{"formula": "As₃Te₂S₂", "sg": "C2/m, monoclinic", "xc": "PET-MAD-S 1.6 (machine-learned potential)", "lowest ω_opt(Γ) (< 0 if imaginary) [cm⁻¹]": -94.09}
{"formula": "Ta3Nb7", "sg": "C2/m", "xc": "PBEsol", "V/N [Å^3/atom]": 17.6}
{"formula": "γ-TiCu", "sg": "P4/nmm", "case": "+2.25% shear strain between [110] and [001]", "xc": "r2SCAN", "DOS within ~0.2 eV of EF [states/eV per atom]": 0.579, "mean magnitude of the group velocity on the Fermi surface [10⁵ m/s]": 3.828, "strain energy [meV/atom]": 1.912, "shearing stress [GPa]": 1.964}
{"formula": "MnFeAu₄Ga₂", "sg": "P4/mmm, tetragonal", "xc": "MACE-MPA-0 (machine-learned potential)", "remark": "doubtful: it relaxed to a cell whose proportions differ from the given one's by over 8%", "V/N [Å^3/atom]": 16.4}